When Co1 Pt1 Y2 (P4/mmm, no. 123) (lattice parameters set to Y<sub>2</sub>CoNi values) is calculated with SevenNet-l3i5 (machine-learned potential), the shear modulus (Hill average) is 19.74 GPa, the Young's modulus (Hill average) is 56.00 GPa, the elastic constant C11 is 157.3 GPa, the elastic constant C12 is 85.87 GPa, the elastic constant C13 is 95.88 GPa and the elastic constant C33 is 162.7 GPa. We ran hybrid DFT (HSE06) on Ba2AsH (P4/nmm) and found that its theoretical smallest direct gap is 1.308 eV, its shear modulus (Hill average) is 19.19 GPa, its Young's modulus (Hill average) is 48.76 GPa, its elastic constant C11 is 56.82 GPa, its elastic constant C12 is 28.56 GPa and its elastic constant C13 is 14.67 GPa.